Crystal & Space group & Theory & Result \\
\hline
tetragonal HfPt6Cu & P4/mmm, No. 123 & r²SCAN & interband ε2 (0.5 eV) 45; interband ε2 (0.75 eV) 45; interband ε2 (1 eV) 41; interband ε2 (1.25 eV) 31; interband ε2 (1.5 eV) 25; interband ε2 (2 eV) 27 \\
monoclinic NiCuZn4 & C2/m, No. 12 & r²SCAN & plasma frequency 7.13 eV; rms Fermi velocity 9.55 ×10⁵ m/s; resistivity times mean free path 9.51 ×10⁻¹⁶ Ω m²; lowest plasma frequency 6.42 eV; highest plasma frequency 7.68 eV; resistivity times mean free path along best axis 8.36 ×10⁻¹⁶ Ω m² \\